Q: What does MS1 give for La2Ni2Zn (space group Immm) (remark: doubtful: it includes the strain energy of another functional's geometry)?
A: The energy of formation is -0.32 eV/atom.

Task: estimate the GGA-PBEsol result for the molybdenum cobalt nickel silicide Mo2CoNiSi2 (space group R3m).
Answer: energy of formation -0.13 eV/atom

Task: estimate the GGA-PBEsol result for Ti2Pd3Au4 (space group C2/m).
Answer: energy of formation -0.49 eV/atom

Task: estimate the r2SCAN meta-GGA result for Ag4Hg2Sn2Se3STe4 (space group Cm) (remark: doubtful: it includes the strain energy of another functional's geometry).
Answer: energy of formation -0.22 eV/atom

Q: What does MACE-MPA-0 (machine-learned potential) give for an atomically thin sheet of InGa5Se2S4 (space group Cm) (number of layers: 1) (remark: doubtful: it includes the strain energy of another functional's geometry)?
A: The energy of formation is -0.59 eV/atom.

Task: estimate the HSE06 hybrid DFT result for the Zr-Cu-Zn compound Zr2CuZn6 (space group P-3m1) (remark: doubtful: it includes the strain energy of another functional's geometry).
Answer: energy of formation -0.19 eV/atom

Task: estimate the r²SCAN+D3(BJ) result for an atomically thin sheet of Hf2PtSe3Te3 (space group Cm) (number of layers: 1).
Answer: energy of formation -0.86 eV/atom

Task: estimate the r2SCAN meta-GGA result for the Ti-Ru compound Ti5Ru7 (space group P-3m1).
Answer: energy of formation -0.32 eV/atom

Q: What does r2SCAN meta-GGA give for Ta2Nb2Se3S3 (space group Pm)?
A: The energy of formation is -1.07 eV/atom.

Task: estimate the MACE-MPA-0 (machine-learned potential) result for the barium iridium germanide BaIrGe (space group P4/nmm).
Answer: energy of formation -0.58 eV/atom

Task: estimate the HSE06 hybrid DFT result for ZrCd (space group P4/nmm) (remark: doubtful: it includes the strain energy of another functional's geometry).
Answer: energy of formation -0.13 eV/atom

Task: estimate the HSE06 hybrid DFT result for Yb2Ni4AsP3 (space group Amm2).
Answer: energy of formation -0.88 eV/atom